First-principles data

We ran PBEsol on HfW2N3 [R32, rhombohedral] and found that its formation energy is -0.85 eV per atom.
We ran rVV10 on ordered Hf0.75Zr0.25S1.25Te0.75 [P3m1, trigonal] and found that its formation energy is -1.34 eV per atom.
When L21 TiFe2Al is calculated with WC, the formation energy is -0.50 eV per atom.
When BaNbSbO6 [Cm] is calculated with mBEEF, the formation energy is -2.57 eV per atom.
When Sc2AuGa3 [P3m1, trigonal] is calculated with SOGGA, the formation energy is -0.72 eV per atom.
We ran PBEsol on AuAl4Si [P4/mmm] and found that its formation energy is -0.18 eV per atom.
When SrYF5 [P-1] is calculated with rVV10 (remark: doubtful: it includes the strain energy of another functional's geometry), the formation energy is -4.05 eV per atom.
We ran r2SCAN+D3(BJ) on ordered Ba0.5Ca0.5Ag2S2 [C2/m, monoclinic] (remark: doubtful: it includes the strain energy of another functional's geometry) and found that its formation energy is -1.06 eV per atom.
We ran SCAN+rVV10 on ordered BeSiP1.5Sb0.5 [C2, monoclinic] and found that its formation energy is -0.28 eV per atom.
We ran r2SCAN on Lu4O4HF3 [Pm] and found that its formation energy is -3.71 eV per atom.
When full-Heusler TiFe2Si is calculated with BEEF-vdW, the formation energy is -0.68 eV per atom.
When CaLaAuCu [Amm2] is calculated with r2SCAN, the formation energy is -0.50 eV per atom.
When K2CdO2 [I4/mmm, tetragonal] is calculated with mBEEF, the formation energy is -1.30 eV per atom.
When Ti2GaO [R3m, rhombohedral] is calculated with RPA@r2SCAN, the formation energy is -1.55 eV per atom.
We ran r2SCAN on ordered Cd0.5Zn0.5Te [Cm, monoclinic] and found that its formation energy is -0.56 eV per atom.
When InGa5N4As2 [P1] is calculated with PET-OMat-S (machine-learned potential), the formation energy is -0.19 eV per atom.